Computed values

| Compound | Space group | Case | Theory | Remark | Result |
|---|---|---|---|---|---|
| amorphous In-Ga-Zn-O (In:Ga:Zn = 1:4:1) | - | O atom (of those within 4 Å) whose 1s level changes most at an O vacancy (charge 0) | LAK ΔSCF on r²SCAN geometries | not checked against measurements; a learned potential made the glass; some sites include a lasting rearrangement of the glass | site-averaged O 1s CLS (8 sites, site BE minus mean O BE in the defect-free film) -0.23 eV; lowest O 1s core-level shift among 8 sites, relative to the mean O 1s binding energy of the defect-free film -1.18 eV; XPS binding-energy shift of O 1s from the oxygen average in the defect-free film (highest value among 8 sites) 0.27 eV; site-to-site variation (1σ) in the O 1s core-level shift across 8 sites 0.46 eV |
| HCN adsorbed on Co(0001) | - | - | rev-vdW-DF2 | - | ΔZPVE on adsorption 0.05 eV; net Bader charge of the adsorbate -0.86 e; change in work function due to adsorption of one adsorbate per 0.85 nm² -0.32 eV; wavenumber of the stiffest harmonic adsorbate mode 2980 cm-1 |
| the hcp Ru(0001) / 7 atomic planes of N-terminated rock-salt TaN(111) / hcp Ru(0001) junction | - | listed from the bottom up, matched at 4:3:4 surface cells, strained by up to 0.3%, each crystal's close-packed rows turned from the last one's by 30° then 30° | DFT (r2SCAN) | this method missed its lab check; an idealized interface | adhesion strength as work of adhesion, TaN to overlying Ru 1.72 J m-2 |
| NiCp2 adsorbed on α-cristobalite SiO2(101) with 2.4 OSiMe3 and 2.4 OH per nm² | - | molecular adsorption, coverage 0.61 nm⁻² | rev-vdW-DF2//r²SCAN+rVV10 | not checked against measurements; one of several forms of this termination; at best metastable, as a reacted form is lower in r2SCAN+rVV10 | adsorbate binding energy E_b (more negative = stronger binding) -0.41 eV |
| Nb(110) with one Nb atom 4.6 Å below the surface replaced by Ag | - | - | BEEF-vdW on rescaled rev-vdW-DF2 geometries | the same calculation in rev-vdW-DF2 missed its lab check on pure metals | ΔE_sub (Ag from Ag(s), Nb to Nb(s)) 0.68 eV |
| hexagonal niobium disilicide (NbSi2) | P6222, no. 180 | isolated 0.37 nm thick (10-10) slab, 5 atomic layers, symmetric Si termination, as-cut d_12 = 0.66 Å to the subsurface Si layer | DFT (r2SCAN) | - | density of states at the Fermi level 0.516 states/(eV atom) |
| reaction Ru(EtCp)* → Ru(cyclo[C(CHCH3)CHCHCHCH])* + H* on Al-terminated RuAl(100) | - | - | rev-vdW-DF2 | this method missed its lab check | transition-state energy relative to the adsorbed reactant 1.23 eV |
| B20 CoSi(001) / 7 atomic planes of N-terminated rock-salt TaN(111) / B20 CoSi(001) junction | - | bottom-to-top order, 5:12:5 commensurate interface supercell (surface cells per layer), max. strain 2.7%, layer-to-layer twist of close-packed rows 7°, then 7° | r²SCAN + Landauer transport | this method missed its lab check on sharp joins of pure metals; an idealized interface; a layer is distorted or partly rebuilt; may not be converged; sensitive to the cell, as the crystal has few channels; a lower structure may exist | AR 154 fΩ m²; mean electron reflectivity 91.4 %; Landauer conductance per unit area 0.005937 ×10¹⁵ S/m² |
| pristine TiN(100) | - | ordered monolayer of the carboxylic acid C3H6O2 (R-COOH → RCOO* + ½ H2, R = ethyl), 3.74 molecules/nm², 1 per cell | rev-vdW-DF2 | - | mean number of adsorbate–substrate bonds 2 per molecule; mean bond length between adsorbate O and surface Ti 2.08 Å |
| the gas-phase reaction Zn(N(CH3)2)(C2H5) → Zn(C2H5) + N(CH3)2 | - | - | ωB97M(2)//PBE0-D3(BJ) | not checked against measurements | Δ_rH(298 K) 295.6 kJ/mol |
| Rh5Si3 | Pbam | r2SCAN structure, axes c < a < b | LAK | - | Fermi velocity averaged over the Fermi surface 3.09 ×10⁵ m/s |
| amorphous Ga2O3 | - | Ga atom (neighbours O at 1.86, 1.92, 1.93 and 2.07 Å; H at 1.62 Å; nearest metal Ga at 2.95 Å; 1.62 Å from the defect) at an O vacancy holding one H (charge +1; as H on metal; the missing O was bonded to 3 Ga; nearest metals Ga at 1.7 Å, Ga at 2.0 Å, Ga at 2.0 Å, Ga at 2.9 Å and Ga at 3.1 Å) | r²SCAN ΔSCF | not checked against measurements; a learned potential made the glass; without the cell's charged background, about 0.2 eV higher per unit of positive charge | Ga 2p XPS binding energy shift vs. the mean over Ga atoms in the defect-free film 0.18 eV |
| isolated Ag adatom on Ta(110) | - | - | DFT (PBEsol) | the same calculation in r2SCAN+rVV10 missed its lab check on metal adatoms | E_ad, free-atom reference (negative for exothermic adsorption) -3.372 eV |
| C40 TaSi2(0001) / 4 atomic planes of hcp Ru(0001) / C40 TaSi2(0001) junction | - | bottom → top, 1:3:1 surface cells, ε_max = 1.3%, close-packed rows ∥ | r²SCAN + Landauer transport | this method missed its lab check on sharp joins of pure metals; an idealized interface; a lower structure may exist | AR 4.75 fΩ m²; mean electron reflectivity 61.4 %; Landauer conductance per unit area 0.1292 ×10¹⁵ S/m² |
| zinc- and tin-codoped wurtzite GaN, with 16.7% and 16.7% of cation sites occupied, respectively | - | single-domain, fully relaxed Ga32Zn8Sn8N48 supercell, one special quasi-random structure | hybrid DFT (HSE06) | the same calculation in r2SCAN+rVV10 missed its lab check | piezoelectric strain coefficient d33 3.6 pm/V; piezoelectric strain coefficient d31 -1.8 pm/V; piezoelectric strain coefficient d15 -3.7 pm/V; d33,f (clamped film, along c) 2.61 pm/V |
| gas-phase dissociative ionization e⁻ + ZrCpBr → ZrCp + Br⁺ + 2 e⁻ | - | - | CCSD(T)//ωB97X-D3(BJ) | not checked against measurements; a ground state's spin is unsure | thermochemical threshold E_th(0 K) 16.71 eV |